{"compound": "orthorhombic ordered GaP0.4As0.6", "space_group": "Imm2", "system": "(1 0 0) face, film 7.9 angstroms in thickness", "method": "HSE06@PBE", "electron affinity [eV]": 3.75}
{"compound": "orthorhombic FeMoP", "space_group": "Pnma", "method": "DFT (LDA)", "remark": "doubtful: it includes the strain energy of another functional's geometry", "heat of formation [eV per atom]": -0.79}